First-principles data

We ran DFT (PBEsol) on HfGeSi2O8 (Pm) and found that its E_f is -2.66 eV atom⁻¹.

We ran MACE-MPA-0 (machine-learned potential) on orthorhombic Ni6Pd2SbSn3 (Pmm2, no. 25) and found that its E_f is -0.18 eV atom⁻¹.

We ran hybrid DFT (HSE06) on cubic Cu3Mg (Pm-3m, no. 221) and found that its E_f is -0.06 eV atom⁻¹.

When orthorhombic GaN4Sc2Y (Pmmm, no. 47) is calculated with PET-OMat-S (machine-learned potential), the E_f is -1.37 eV atom⁻¹.

When orthorhombic CFLaN2 (Cmcm, no. 63) is calculated with vdW-DF3-opt1 (remark: doubtful: it includes the strain energy of another functional's geometry), the E_f is -1.86 eV atom⁻¹.

When monoclinic HfS3SeV (Pm, no. 6) is calculated with BEEF-vdW (remark: doubtful: it includes the strain energy of another functional's geometry), the E_f is -1.13 eV atom⁻¹.

When hexagonal GeNSc2 (P63/mmc, no. 194) is calculated with DFT (PBEsol), the E_f is -1.44 eV atom⁻¹.

We ran DFT (PBEsol) on hexagonal HgLuPb (P63/mmc, no. 194) and found that its E_f is -0.26 eV atom⁻¹.